Within HSE06, SnFeMnTa [F-43m] (remark: without LO-TO splitting) is found to have a top optical phonon of 306 cm-1.